Crystal  System  Method  Remark  Harmonic wavenumber [cm-1]
low-cristobalite SiO2(101) (single-silanol coverage: 4.9 nm⁻²)  band of the bend of OH bonded to Hf and Si (one mode per cell) at the reacting site after the step O-HfBr3* + H2O → O-HfBr2(OH)* + HBr (earlier: HfBr4 binds at O-H and loses Br as HBr), cell area 1.6 nm²  r2SCAN+rVV10  such values missed their lab check in r2SCAN+rVV10; the product may have lower forms  986